Within DFT (PBEsol), Ti5CrN6 in C2/m (remark: not the ground state) is found to have a density of states within about 0.4 eV of the Fermi level of 0.505 states/eV per atom, a spin polarisation near the Fermi level of 13.46 % and a largest spin moment on one atom of 1.767 μB.